Simulation summary

When Pd2Au4In5Sn3 (P1) is calculated with MS0, the density of states within about 0.4 eV of the Fermi energy is 0.347 states/eV per atom.
We ran HSE06 on the V_Pd^0 defect (11-fold site) in Pd8As2P (P-1) (33-atom cell) and found that its density of states within about 0.4 eV of the Fermi energy is 0.263 states/eV per atom.
We ran MS-B86bl on Nb2MoAl2 (P-1) and found that its density of states within about 0.4 eV of the Fermi energy is 0.684 states/eV per atom.
When the Ca_Mg defect in BaMg2Ag4 (I4/mmm) (1 in 8) is calculated with r2SCAN, the density of states within about 0.4 eV of the Fermi energy is 0.377 states/eV per atom.
We ran r²SCAN+rVV10 on the Mo_Nb defect (site 5 of 7) in Nb13Pd3 (Amm2) (1 in 26) and found that its density of states within about 0.4 eV of the Fermi energy is 0.846 states/eV per atom.
When the Ta_Hf defect (next to 2 S, 1 Se and 3 Te) in Hf3S2SeTe3 (Cm) (1 in 9) is calculated with rVV10, the density of states within about 0.4 eV of the Fermi energy is 0.300 states/eV per atom.
When a neutral La-on-Ru antisite in La2RuAgC (P4/mmm) (30-atom cell) is calculated with PBEsol, the density of states within about 0.4 eV of the Fermi energy is 0.658 states/eV per atom.
When the V_Ti^0 defect in TiAl5 (Cmmm) (36-atom cell) is calculated with LDA, the density of states within about 0.4 eV of the Fermi energy is 0.510 states/eV per atom.
We ran optB88-vdW+U on GdPd2Ga3 (P6/mmm) and found that its density of states within about 0.4 eV of the Fermi energy is 0.384 states/eV per atom, its near-EF spin polarization is -4.28 % and its largest atomic spin magnetic moment is 6.909 μ_B.
When the Mo_Zr defect in LaZrN2 (R-3m) (1 in 7) is calculated with r2SCAN, the density of states within about 0.4 eV of the Fermi energy is 0.278 states/eV per atom.
When the B_i^0 defect in MgCu9In2 (C2/m) (36-atom cell) is calculated with WC, the density of states within about 0.4 eV of the Fermi energy is 0.339 states/eV per atom.
We ran OFR2 on a neutral Ru-on-Si antisite (site 3 of 3) in Ru3PtPd2Si3 (Pm) (36-atom cell) and found that its density of states within about 0.4 eV of the Fermi energy is 0.708 states/eV per atom.